Computed values

Q: What does HSE give for Au$_2$HgGeS$_3$Se (No. 8) (remark: doubtful: it relaxed to a cell whose proportions differ from the given one's by over 8%)?
A: The CBM effective mass is 0.48 mₑ.

Task: estimate the rMS-RPBEl result for ScPt5P (P4/mmm).
Answer: cell volume per atom 15.4 Å3/atom

Q: What does GGA-PBEsol give for Sr$_2$Ca$_2$SbBiSe (No. 107)?
A: The cell volume per atom is 34.3 Å3/atom.

Q: What does r²SCAN give for Fe$_2$MnNi$_5$ (No. 47)?
A: The density of states within about 0.2 eV of the Fermi energy is 0.615 states/eV per atom, the near-E$_F$ spin polarization is -50.79 % and the maximum atom-resolved spin moment is 3.541 μ_B.

Q: What does GFN1-xTB (tight binding) give for ordered Ge$_{0.9}$Sn$_{0.1}$ (No. 82) ((001) biaxial strain, ε = -0.8%)?
A: The density of states within about 0.2 eV of the Fermi energy is 0.021 states/eV per atom, the E(ε) − E(0) is 1.085 meV atom⁻¹ and the average in-plane normal stress (+ tensile, − compressive) is -0.855 GPa.

Q: What does rSCAN give for Mn$_2$CoAl$_3$ (No. 123) ((001) biaxial strain, ε = -1.5%)?
A: The calculated energy band gap is 0.00 eV.

Q: What does CAM-B3LYP give for AgCNS (No. 15)?
A: The calculated minimum vertical band gap is 6.825 eV.

Task: estimate the rVV10 result for W$_2$VS$_5$Te (No. 156).
Answer: density of states within about 0.2 eV of the Fermi energy 0.230 states/eV per atom, near-E$_F$ spin polarization -65.15 % and maximum atom-resolved spin moment 0.755 μ_B

Task: estimate the PET-MAD-S 1.6 (machine-learned potential) result for TaRh (No. 166).
Answer: cell volume per atom 15.9 Å3/atom

Q: What does HISS+SOC give for CaTl$_2$Se$_2$O$_8$ (No. 166)?
A: The CBM effective mass is 1.18 mₑ.

Task: estimate the GGA-PBEsol result for ordered In$_{0.5}$Ga$_{0.5}$P$_{0.25}$Sb$_{0.75}$ (No. 156).
Answer: cell volume per atom 29.3 Å3/atom

Q: What does GGA-PBEsol give for α-Ga2O3 (R-3c) (-1.2% biaxial strain in the (10-10) plane) (remark: doubtful)?
A: The direction-averaged hole mass m$_h$ (harmonic mean) is 1.380 mₑ.

Q: What does PET-OMat-S (machine-learned potential) give for RbScTe$_2$ (No. 166)?
A: The formation energy is -1.24 eV per atom.

Task: estimate the GGA-PBEsol result for CuAlTiSe$_4$ (No. 82).
Answer: cell volume per atom 23.3 Å3/atom

Q: What does MACE-MPA-0 (machine-learned potential) give for CdHgZnSe$_3$ (No. 156)?
A: The isotropic shear modulus μ (Hill approximation) is 14.83 GPa, the Young's modulus (Voigt–Reuss–Hill average) is 39.94 GPa, the C11 is 65.69 GPa, the C12 is 31.51 GPa, the C13 is 28.92 GPa and the C33 is 80.80 GPa.

Q: What does r²SCAN give for LaZnGa (No. 46)?
A: The crystallographic density D$_x$ is 6.731 g/cm3, the nearest-neighbor distance averaged over all atoms is 2.793 Å, the lattice parameter along the a axis is 4.635 Å, the b-axis length is 7.591 Å, the lattice constant c is 7.685 Å and the shortest interatomic distance involving Ga is 2.623 Å.

Task: estimate the r²SCAN result for rock-salt tantalum carbide (No. 225) (under uniaxial strain of +1.6% in the [110] direction, other dimensions fixed).
Answer: density of states within about 0.2 eV of the Fermi energy 0.301 states/eV per atom, mean Fermi velocity ⟨v$_F$⟩ 9.976 10⁵ m/s, E(ε) − E(0) 5.546 meV atom⁻¹ and uniaxial normal stress (compression negative) 9.870 GPa

Task: estimate the SevenNet-l3i5 (machine-learned potential) result for tungsten (No. 223) (+2% uniaxial deformation along [111]).
Answer: E(ε) − E(0) 3.795 meV atom⁻¹ and uniaxial normal stress (compression negative) 3.732 GPa

Q: What does r²SCAN give for NaLi$_2$MoO$_4$ (No. 112)?
A: The crystallographic density D$_x$ is 3.305 g/cm3, the nearest-neighbor distance averaged over all atoms is 1.932 Å, the lattice parameter along the a axis is 4.843 Å and the lattice constant c is 8.431 Å.

Task: estimate the GGA-PBEsol result for ScAg5 (C2/m).
Answer: bulk modulus 110 GPa

Q: What does MACE-MPA-0 (machine-learned potential) give for HfPt6Al (Amm2) (remark: without LO-TO splitting)?
A: The top zone-centre optical mode is 227 cm^-1.

Q: What does r²SCAN give for Ni$_7$Cu$_3$ (No. 12)?
A: The density of states within about 0.2 eV of the Fermi energy is 0.868 states/eV per atom, the near-E$_F$ spin polarization is -62.90 % and the maximum atom-resolved spin moment is 0.621 μ_B.

Q: What does r²SCAN give for CoPtO4 (I41md) (spins alternating (001) planes)?
A: The lattice parameter along the a axis is 6.241 Å, the lattice constant c is 6.015 Å, the crystallographic density D$_x$ is 9.016 g/cm3 and the nearest-neighbor distance averaged over all atoms is 1.889 Å.

Q: What does HSE give for BaRu$_2$GeP (No. 107)?
A: The C33 is 76.36 GPa, the C44 is 49.23 GPa, the Poisson's ratio (Voigt–Reuss–Hill average) is 0.199, the v$_L$ (polycrystal) is 4.610 km s⁻¹, the transverse wave speed c$_T$ in a polycrystalline solid is 2.826 km s⁻¹ and the elastic Debye temperature θ$_D$ is 341.2 K.